Computed values

Q: What does optB88-vdW//r²SCAN+rVV10 give for the reaction Hf(MeCp)2Me(OMe) → Hf(MeCp)2(OMe)* + Me* (Hf(MeCp)2Me(OMe) = methoxo(methyl)bis(methylcyclopentadienyl)hafnium) at a full inhibitor layer of (dimethylamino)trimethylsilane (bound by SiMe3(NMe2) → SiC5H14N* + ½ H2; 2.0 per nm²) on bare W(110) slab (1.48 nm² cell) (remark: not checked against measurements; an unconfirmed saddle; the inhibitors move aside, over an unknown barrier)?
A: The transition-state energy (relative to the separated reactants) is 1.07 eV, the activation barrier (from the adsorbed state) is 1.85 eV and the shift of the transition-state energy by the inhibitor (inhibited less uninhibited surface, each at its best site) is 3.48 eV.

Task: estimate the PBE0-D3(BJ)//ωB97X-D3(BJ) result for the gas-phase electron-impact dissociative ionization CoHCl2 + e⁻ → H⁺ + CoCl2 + 2e⁻ (remark: not checked against measurements).
Answer: thermochemical threshold energy at 0 K 14.78 eV